Simulation summary

rhombohedral K₄U₃PuS₈ (R3̄m, #166) | r2SCAN+rVV10 | average Bader volume of K: 20.8 Å³ | average Bader volume of U: 21.3 Å³ | average Bader volume of Pu: 21.2 Å³ | average Bader volume of S: 32.2 Å³
Co2PtTe4 (Fd-3m) | r²SCAN | cobalt 3d density of states at the Fermi energy per eV per cobalt atom: 0.38 | platinum 5d density of states at the Fermi energy per eV per platinum atom: 0.26 | tellurium 5s density of states at the Fermi energy per eV per tellurium atom: 0.010 | tellurium 5p density of states at the Fermi energy per eV per tellurium atom: 0.25
monoclinic La₂Ag₂In₃ (C2/m, #12) | r²SCAN | ρλ along the worst axis: 23.8 ×10⁻¹⁶ Ω m²
Sr2AgAl4Si3 (P-4m2) | r²SCAN | average net Bader charge per Sr atom: 1.36 e | average net Bader charge per Ag atom: -1.50 e | average net Bader charge per Al atom: 1.36 e | average net Bader charge per Si atom: -2.21 e
TiNb5Sn2 (P-4m2) | r²SCAN | net magnetization: 0.0 μ_B/atom
orthorhombic CeYTe₃ (Cmcm, #63) | r2SCAN+rVV10 | CBM effective mass: 0.59 m_e
trigonal SrAl₂Ge₂O₈ (P3̄, #147) | HSE | computed direct band gap: 5.86 eV | computed E_g^SOC: 5.73 eV
monoclinic CuPtO₄ (P2₁/c, #14) | r2SCAN+U | magnetization: 0.56 T | spin polarization at E_F: -54 %
tetragonal Y₂Mg₂Ru (I4/mmm, #139) | r²SCAN | average Bader volume of Y: 18.1 Å³ | average Bader volume of Mg: 26.4 Å³ | average Bader volume of Ru: 30.3 Å³
orthorhombic LaAg₂ (Cmcm, #63) | r²SCAN | computed band gap: 0.0 eV
tetragonal Zr₂Si (dizirconium silicide) (I4/mmm, #139) | r²SCAN | absorption cross section per unit volume of a small sphere in water from 400 to 700 nm: 15 μm²/μm³ | absorption cross section per unit volume of a small sphere in water from 700 to 1350 nm: 5.1 μm²/μm³
tetragonal SrScPt₂Zn (I4̄m2, #119) | r²SCAN | width of the hyperbolic region: 0.00 eV | average interband ε₂ between 800 and 2500 nm: 26
Rb5NaAs2 (P63/mmc) | r2SCAN+rVV10 | atomic volume: 41 Å³/atom
tetragonal La₄Rh₂Au (I4̄2d, #122) | r²SCAN | ε_1 at 633 nm: -1.3 | absorptive part ε_2 of the complex permittivity for 633 nm light: 19
rhombohedral SrNi₂TeO₆ (R3, #146) | r2SCAN+U | average Bader volume of Sr: 15.6 Å³ | average Bader volume of Ni: 9.4 Å³ | average Bader volume of Te: 9.1 Å³ | average Bader volume of O: 12.7 Å³
orthorhombic Li₂Ba₄Cd₃P₆ (Cmcm, #63) | r2SCAN+rVV10 | d_NN(P–P): 2.26 Å | distance between the nearest lithium and phosphorus atoms: 2.51 Å | distance between the nearest cadmium and phosphorus atoms: 2.62 Å | distance between the nearest barium and phosphorus atoms: 3.21 Å